First-principles data

Compound & System & Functional & Result \\
\hline
β-SiC & chromium-for-carbon substitution & hybrid DFT (HSE06) & closest chromium–silicon distance, charge state 0 2.16 Å; magnitude of the Cr displacement from its lattice site for defect charge 0 1.16 Å \\
zinc-blende GeSi & chromium-for-germanium substitution & DFT (r2SCAN) & closest chromium–silicon distance, charge state 0 2.40 Å; magnitude of the Cr displacement from its lattice site for defect charge 0 0.15 Å; closest chromium–silicon distance, charge state -1 2.38 Å; magnitude of the Cr displacement from its lattice site for defect charge -1 0.09 Å \\